When Ba3As2O in Pbam is calculated with HSE, the calculated E_g (direct) is 1.13 eV and the calculated E_gap with SO coupling is 1.08 eV.